DFT results

## La8Sn5Bi in I-4
r2SCAN+rVV10 results
net moment: 0.00 μB/atom

## Ca4RhZn in C2/c
DFT-r2SCAN results
net moment: 0.00 μB/atom

## pyrochlore neodymium zirconate
r2SCAN+rVV10 results
remark: 4f moments left out
net moment: 0.00 μB/atom

## CdGeO3 ilmenite in R-3
DFT-HSE06 results
net moment: 0.00 μB/atom